{"compound": "Ca4TaN4", "space_group": "P-1", "method": "r²SCAN", "r.m.s. amplitude of vibration of nitrogen parallel to the a axis at 298 K [Å]": 0.092, "RMS atomic displacement (N, b axis, 298 K) [Å]": 0.092, "√⟨u_c²⟩ of N at 298 K [Å]": 0.090}
{"compound": "La3Pt4Zn4", "space_group": "Immm", "method": "r²SCAN", "r.m.s. amplitude of vibration of lanthanum parallel to the a axis at 298 K [Å]": 0.098, "RMS atomic displacement (La, b axis, 298 K) [Å]": 0.108, "√⟨u_c²⟩ of La at 298 K [Å]": 0.098, "r.m.s. amplitude of vibration of platinum parallel to the a axis at 298 K [Å]": 0.097, "RMS atomic displacement (Pt, b axis, 298 K) [Å]": 0.112, "√⟨u_c²⟩ of Pt at 298 K [Å]": 0.095}
{"compound": "CaCoP2O7", "space_group": "P-1", "system": "300 K", "method": "r²SCAN+U", "phonon frequency below which 50% of the heat is carried for a grain size of 100 nm [cm⁻¹]": 94, "phonon frequency below which 90% of the heat is carried for a grain size of 100 nm [cm⁻¹]": 310}
{"compound": "δ-Sb2Te", "system": "electrons in the conduction band", "method": "r²SCAN + SOC", "remark": "The undoped crystal's own electrons and holes change the coefficient by 10 μV/K or more up to 10¹⁹ per cm³ at 300 K, up to 10²⁰ at 600 K and up to 10²⁰ at 900 K, and the second set's often at heavier doping and lower temperature too. Those values, of which some even have their sign reversed, hang on the gap, and on giving electrons and holes the same relaxation time. r2SCAN usually makes a gap too narrow", "S at carrier concentration 1e+18 cm⁻³ and T = 600 K [μV/K]": 11, "S at carrier concentration 1e+19 cm⁻³ and T = 600 K [μV/K]": -12, "S at carrier concentration 1e+20 cm⁻³ and T = 600 K [μV/K]": -150, "S at carrier concentration 1e+21 cm⁻³ and T = 600 K [μV/K]": -78}
{"compound": "Ba2CaC6O6N6", "space_group": "R-3", "method": "r²SCAN", "electron Fröhlich coupling constant": 6.05, "Fröhlich α (holes)": 10.8, "⟨ħω_LO⟩ [meV]": 43}
{"compound": "PbGa2O4", "space_group": "Ama2", "method": "r²SCAN", "n_a": 1.965, "refractive index n_b (E ∥ b)": 1.946, "refractive index for light polarized along the c axis": 1.983}
{"compound": "MgZn2(AsO4)2", "space_group": "P2_1/c", "system": "positive charge carriers (holes)", "method": "HSE06 + SOC", "S at carrier concentration 1e+18 cm⁻³ and T = 600 K [μV/K]": 803, "S at carrier concentration 1e+19 cm⁻³ and T = 600 K [μV/K]": 604, "S at carrier concentration 1e+20 cm⁻³ and T = 600 K [μV/K]": 406, "S at carrier concentration 1e+21 cm⁻³ and T = 600 K [μV/K]": 205}
{"compound": "BiAs3S6", "space_group": "P2_1/m", "system": "positive charge carriers (holes)", "method": "r²SCAN + SOC", "remark": "The undoped crystal's own electrons and holes change the coefficient by 10 μV/K or more up to 10¹⁹ per cm³ at 900 K, and the second set's often at heavier doping and lower temperature too. Those values hang on the gap, and on giving electrons and holes the same relaxation time. r2SCAN usually makes a gap too narrow. HSE06 gives these bands a gap of 1.26 eV", "maximum power factor per unit relaxation time (PF/τ) at room temperature [×10¹⁰ W/(m K² s)]": 9.8, "maximum power factor per unit relaxation time (PF/τ) at 600 K [×10¹⁰ W/(m K² s)]": 15, "maximum power factor per unit relaxation time (PF/τ) at 900 K [×10¹⁰ W/(m K² s)]": 21}
{"compound": "SrV2(P2O7)2", "space_group": "P-1", "method": "r²SCAN+U", "vibrational free energy F_vib at T = 50 K [meV atom⁻¹]": 94, "vibrational free energy F_vib at T = 100 K [meV atom⁻¹]": 93, "vibrational free energy F_vib at T = 200 K [meV atom⁻¹]": 85, "vibrational free energy F_vib at T = 298 K [meV atom⁻¹]": 72, "vibrational free energy F_vib at T = 600 K [meV atom⁻¹]": 0.0, "vibrational free energy F_vib at T = 1000 K [meV atom⁻¹]": -145}
{"compound": "rutile GeO2", "method": "r²SCAN", "one-dimensional root-mean-square displacement of oxygen at 0 K [pm]": 4.8, "one-dimensional root-mean-square displacement of oxygen at room temperature [pm]": 6.1, "one-dimensional root-mean-square displacement of germanium at 0 K [pm]": 3.1, "one-dimensional root-mean-square displacement of germanium at room temperature [pm]": 4.9}
{"compound": "ZnPSeS2", "space_group": "C2/m", "system": "positive charge carriers (holes)", "method": "HSE06 + SOC", "S at carrier concentration 1e+18 cm⁻³ and T = 600 K [μV/K]": 657, "S at carrier concentration 1e+19 cm⁻³ and T = 600 K [μV/K]": 459, "S at carrier concentration 1e+20 cm⁻³ and T = 600 K [μV/K]": 265, "S at carrier concentration 1e+21 cm⁻³ and T = 600 K [μV/K]": 94}
{"compound": "Tl6Si2O7", "space_group": "P-3", "method": "r²SCAN", "high-frequency dielectric constant": 4.42, "phonon contribution to the static permittivity": 7.44, "optical refractive index": 2.10, "n_max − n_min": 0.008, "R (below E_g)": 0.126, "electronic polarisability [Å³ per formula unit]": 41.3}
{"compound": "LaNi4Si", "space_group": "Cmmm", "method": "r²SCAN", "ħω_p,a [eV]": 3.3, "b-axis plasma energy [eV]": 4.5, "plasma frequency ω_p along c [eV]": 3.8}
{"compound": "Zn2GeAs4", "space_group": "Pnma", "system": "600 K", "method": "r²SCAN", "phonon frequency below which 50% of the heat is carried for a grain size of 100 nm [cm⁻¹]": 43, "phonon frequency below which 90% of the heat is carried for a grain size of 100 nm [cm⁻¹]": 95}
{"compound": "CaMn8S16", "space_group": "P-3m1", "system": "600 K", "method": "r²SCAN+rVV10", "50% quantile of the κ_L-weighted phonon frequency distribution [cm⁻¹]": 73, "90% quantile of the κ_L-weighted phonon frequency distribution [cm⁻¹]": 165}
{"compound": "TlSbF6", "space_group": "R-3m", "method": "r²SCAN", "theoretical minimum direct band gap [eV]": 5.15, "theoretical E_g (with SOC) [eV]": 4.86}